freestanding HfO₂ membrane with (111) faces and 6 cation layers, derived from the polar oIII polymorph (Pca2_1), polar axis c, OH⁻ and H⁺ added on the positive and negative faces (1 × each), co-doped 2 Al for Hf and 1 O vacancy per 45 Å² cell, dopants in the negative face's top cation layer by PBEsol on r²SCAN+rVV10 geometries (remark: not checked against measurements; includes a lasting rearrangement of the host) → Al incorporation energy with corundum as the source and monoclinic HfO₂ as the sink 0.624 eV per Al